Rb2CaMgSb2 (space group No. 115) by vdW-DF3-opt2 => heat of formation -0.74 eV/atom
Ca3SO6 (space group No. 148) by MACE-MPA-0 (machine-learned potential) => heat of formation -2.36 eV/atom
TaW3S8 (space group No. 187) by rev-vdW-DF2 => heat of formation -1.01 eV/atom
Hf3VSe7Te (space group P3m1) by TM (remark: doubtful: it includes the strain energy of another functional's geometry) => heat of formation -1.16 eV/atom
NdCuPb (space group No. 194) by DFT-PBEsol (remark: not the ground state) => heat of formation -0.33 eV/atom
ZrIrAs (space group P-43m) by PET-OMat-S (machine-learned potential) => heat of formation -0.60 eV/atom
Li2ZnSiS2Te2 (space group No. 5) by DFT-HSE06 => heat of formation -0.84 eV/atom
TlNbF8 (space group No. 38) by DFT (LDA) (remark: doubtful: it relaxed to a cell whose proportions differ from the given one's by over 8%) => heat of formation -2.71 eV/atom
Tl2BiO5 (space group No. 15) by DFT-r2SCAN => heat of formation -0.86 eV/atom
AgNCO (space group No. 8) by SevenNet-l3i5 (machine-learned potential) (remark: doubtful: it includes the strain energy of another functional's geometry) => heat of formation 0.35 eV/atom
Cd3HfRh8 (space group No. 156) by r²SCAN+SOC => heat of formation -0.24 eV/atom
Ru3Pt2NiAl2 (space group No. 123) by DFT-PBEsol => heat of formation -0.25 eV/atom
Ti5Cu6Al (space group Immm) by DFT-r2SCAN => heat of formation -0.16 eV/atom
Ti2PdNiSi4 (space group No. 6) by DFT-HSE06 => heat of formation -0.56 eV/atom
LiAlSnSe4 (space group No. 82) by PET-MAD-S 1.6 (machine-learned potential) => heat of formation -0.89 eV/atom
Nb2MoCu (space group P4/mmm) by PET-MAD-S 1.6 (machine-learned potential) => heat of formation 0.00 eV/atom
As4SeS (space group No. 164) by PET-MAD-S 1.6 (machine-learned potential) (remark: doubtful: it includes the strain energy of another functional's geometry) => heat of formation 0.01 eV/atom
Hf2FeSi (space group Cmcm) by r²SCAN+rVV10 (remark: doubtful: it includes the strain energy of another functional's geometry) => heat of formation -0.53 eV/atom
Ga4S3Se2Te (space group No. 8) by HSE06+D3(BJ) (remark: doubtful: it includes the strain energy of another functional's geometry) => heat of formation -0.58 eV/atom
Ti2InN (space group No. 166) by DFT-r2SCAN => heat of formation -1.18 eV/atom
ScAuIn5 (space group P4/mmm) by DFT (LDA) (remark: doubtful: it includes the strain energy of another functional's geometry) => heat of formation -0.25 eV/atom
Cu7PtIn (space group No. 44) by LAK (remark: doubtful: it includes the strain energy of another functional's geometry) => heat of formation -0.06 eV/atom
Pb5CdSe3S3 (space group No. 123) by DFT-PBEsol => heat of formation -0.52 eV/atom
In2AlP2As (space group Cm) by DFT-PBEsol => heat of formation -0.30 eV/atom
Sc2Mn2CSi2 (space group No. 12), spins ferromagnetic by DFT-PBEsol => heat of formation -0.70 eV/atom
Nb5CrN6 (space group No. 12) by SevenNet-0 (machine-learned potential) (remark: not the ground state) => heat of formation -0.83 eV/atom
Pb3Hg2Te5 (space group No. 166) by DFT-r2SCAN => heat of formation -0.31 eV/atom
Co2PdPtFe8 (space group No. 12) by DFT-r2SCAN => heat of formation -0.07 eV/atom
CuCAsS (space group No. 160) by mBEEF => heat of formation 0.68 eV/atom
In3PAs2 (space group No. 123) by DFT-PBEsol (remark: doubtful: the cell's symmetry or starting geometry may have kept it from a lower structure) => heat of formation 0.20 eV/atom
AgHg5Cu (space group No. 107) by DFT-r2SCAN => heat of formation 0.13 eV/atom
Sr2HfPtO6 (space group No. 225) by MACE-MPA-0 (machine-learned potential) => heat of formation -2.61 eV/atom